Computed values

- theta-aluminium oxide, Si_Al–Si_Al pair, ground-state structure at each charge state q: DD-r2SCAN (remark: the pair may not be bound; not checked against measurements) lowest principal value of the elastic dipole (positive if it expands the crystal) (charge +2, Fermi level at the valence band top) -9.5 eV, middle principal value of the elastic dipole (positive if it expands the crystal) (charge +2, Fermi level at the valence band top) -3.8 eV, highest principal value of the elastic dipole (positive if it expands the crystal) (charge +2, Fermi level at the valence band top) -0.8 eV